GaN:Mg,Nb (16.7 and 8.33 cat%, respectively), layered hexagonal structure with the layers fixed flat (stress-free, one quasi-random Ga36Mg8Nb4N48 cell) was studied in DFT (r2SCAN) (remark: not checked against measurements), where its total energy difference with respect to the wurtzite phase equals 326.1 meV per formula unit.